Calculated properties

We ran RPBE on r2SCAN geometries on Be migration by the interstitial mechanism in Ni3Si [Pm-3m] (remark: not checked against measurements) and found that its activation energy for migration within the (001) plane is 0.60 eV, its migration barrier in all three dimensions is 0.77 eV and its formation energy of the highest transition state for Be migration, referenced to bulk Be is 2.54 eV.

We ran RPBE on diffusion of the pair of substitutional Ta and a vacancy on Al sites along the Σ5 (310)[001] symmetric tilt grain boundary in L12 Al3Sc (remark: not checked against measurements) and found that its Em along [001] is 1.95 eV, its Em along [1-30] is 3.57 eV, its migration barrier along the easiest direction, referenced to bulk is 0.43 eV and its migration barrier in the easiest direction minus the bulk's, plus the segregation energy is -1.77 eV.

When vacancy-mediated Ti diffusion in Al [Fm-3m, no. 225] (on Al's site, paired with a vacancy of Al) is calculated with optB86b-vdW on r2SCAN geometries (remark: not checked against measurements), the migration barrier in all three dimensions is 1.50 eV, the energy of the highest solute–vacancy exchange transition state above the lowest-energy solute–vacancy pair is 1.50 eV and the impurity–vacancy binding energy (positive if attractive) is 0.06 eV.

We ran DFT-r2SCAN on a single Si vacancy at the Si-terminated C11b-WSi2(112) surface (top atoms shifted to the lowest form found in the cut's own cell) (remark: this method missed its lab check on pure metals' adatoms; may depend on the cell's size; this form of the face wouldn't be stable in equilibrium) and found that its migration barrier parallel to [11-1] is 1.01 eV and its Em (⊥ [11-1]) is 0.27 eV.

We ran DFT-r2SCAN on W hopping between interstitial positions in Ta5N6 [P63/mcm, no. 193] (remark: not checked against measurements; the ideal crystal is unstable in this method; a lower path may be missing; may be a little too low, as the path may rely on the cell's periodic images) and found that its activation energy for migration within the (001) plane is 3.99 eV, its upper bound on the migration barrier for three-dimensional diffusion is 6.24 eV and its formation energy of the highest transition state for W migration, referenced to bulk W is 7.54 eV.

We ran DFT-r2SCAN on vacancy-mediated Ag diffusion in MoP [P-6m2, no. 187] (on P's site, paired with a vacancy of P) (remark: not checked against measurements; activation energies built on it missed their lab check) and found that its activation energy for migration within the (001) plane is 1.81 eV, its upper bound on the migration barrier for three-dimensional diffusion is 4.15 eV and its energy of the highest solute–vacancy exchange transition state above the lowest-energy solute–vacancy pair is 1.51 eV.

When diffusion of the pair of substitutional C and a vacancy on N sites in bulk WC-type TaN is calculated with DFT-r2SCAN (remark: not checked against measurements), the migration barrier Em is 4.56 eV.

When Cd migration by the vacancy mechanism in PtAl2 [Fm-3m] (on Al's site, paired with a vacancy of Al) is calculated with PBEsol on r2SCAN geometries (remark: not checked against measurements; activation energies built on it missed their lab check), the migration barrier in all three dimensions is 0.92 eV and the energy of the highest solute–vacancy exchange transition state above the lowest-energy solute–vacancy pair is 0.54 eV.

We ran HSE06 on r2SCAN geometries on Ag hopping between interstitial positions in Ti3SiC2 [P63/mmc, no. 194] (remark: not checked against measurements; a hybrid on so coarse a k-mesh is unreliable in a metal) and found that its activation energy for migration within the (001) plane is 0.05 eV.

We ran DFT-r2SCAN on Mo hopping between interstitial positions in Nb4N3 [I4/mmm, no. 139] (remark: not checked against measurements; a lower path may be missing) and found that its migration barrier in all three dimensions is 2.62 eV and its formation energy of the highest transition state for Mo migration, referenced to bulk Mo is 9.86 eV.

When In hopping between interstitial positions in Ti2CN [I41/amd, no. 141] (an ordered alloy) is calculated with RPBE on r2SCAN geometries (remark: not checked against measurements), the Em along [100] is 1.99 eV, the activation energy for migration within the (001) plane is 2.15 eV, the migration barrier in all three dimensions is 2.39 eV, the formation energy of the highest transition state for In migration, referenced to bulk In is 14.05 eV, the energy of the true interstitial relative to the lowest-energy configuration, in which it occupies a host site is 1.43 eV and the diffusion barrier between interstitial sites, excluding paths that rest on a host atom's site is 0.56 eV.

We ran DFT-r2SCAN on vacancy-mediated Rh diffusion in AuAl2 [Fm-3m, no. 225] (on Al's site, paired with a vacancy of Al) (remark: not checked against measurements; activation energies built on it missed their lab check) and found that its migration barrier in all three dimensions is 2.12 eV and its energy of the highest solute–vacancy exchange transition state above the lowest-energy solute–vacancy pair is 2.12 eV.

When Ga hopping between interstitial positions in ZrN [Fm-3m, no. 225] is calculated with DFT-r2SCAN (remark: not checked against measurements), the migration barrier in all three dimensions is 3.08 eV, the formation energy of the highest transition state for Ga migration, referenced to bulk Ga is 11.15 eV, the energy of the true interstitial relative to the lowest-energy configuration, in which it occupies a host site is 2.24 eV and the diffusion barrier between interstitial sites, excluding paths that rest on a host atom's site is 0.84 eV.

When Pd hopping between interstitial positions in W2N [I41/amd, no. 141] is calculated with optB86b-vdW on r2SCAN geometries (remark: not checked against measurements; the host's order may not be its lowest; a lower, disordered structure isn't counted), the activation energy for migration within the (001) plane is 2.37 eV, the migration barrier in all three dimensions is 2.58 eV and the formation energy of the highest transition state for Pd migration, referenced to bulk Pd is 7.51 eV.

When diffusion of the pair of substitutional Mo and a vacancy on Ni sites along the Σ5 (310)[001] symmetric tilt grain boundary in CsCl-type NiAl is calculated with RPBE (remark: not checked against measurements; a path might leave an antisite behind; may depend on the cell's width; a lower path may exist), the Em along [1-30] is 3.68 eV, the migration barrier along the easiest direction, referenced to bulk is -0.23 eV and the migration barrier in the easiest direction minus the bulk's, plus the segregation energy is -1.14 eV.

We ran RPBE on diffusion of the Al vacancy in bulk θ-CuAl2 (remark: the same calculation in r2SCAN missed its lab check) and found that its migration barrier Em is 0.51 eV.

When Ga migration by the vacancy mechanism in MoSi2 [I4/mmm] (on Si's site, paired with a vacancy of Si) is calculated with RPBE on r2SCAN geometries (remark: not checked against measurements; activation energies built on it missed their lab check), the activation energy for migration within the (001) plane is 0.58 eV, the upper bound on the migration barrier for three-dimensional diffusion is 1.30 eV and the energy of the highest solute–vacancy exchange transition state above the lowest-energy solute–vacancy pair is 0.31 eV.

We ran PBEsol on r2SCAN geometries on vacancy-mediated Re diffusion in TaSi2 [P6222, no. 180] (on Ta's site, paired with a vacancy of Ta) (remark: not checked against measurements; an upper bound; activation energies built on it missed their lab check) and found that its Em along [001] is 5.82 eV, its upper bound on the migration barrier for three-dimensional diffusion is 6.00 eV and its energy of the highest solute–vacancy exchange transition state above the lowest-energy solute–vacancy pair is 5.65 eV.

When O-vacancy-assisted migration of O-site S in theta-Al2O3 (path: the lowest for long-range travel along one line, charge 0) is calculated with DD-r2SCAN (remark: not checked against measurements), the diffusion barrier is 4.38 eV, the migration volume ΔVm = ∂Em/∂P is 5.5 Å^3, the ∂Em/∂ε_biax in the (001) plane, tensile strain positive is -191 meV/% and the strain derivative of the migration barrier for uniaxial stress along [100] (tensile strain positive) is -36 meV/%.

We ran RPBE on diffusion of the interstitial F along the (101) twin boundary in C54 TiSi2 (with a the shortest axis and c the longest) (remark: not checked against measurements) and found that its Em along [010] is 0.86 eV and its Em along [-101] is 0.70 eV.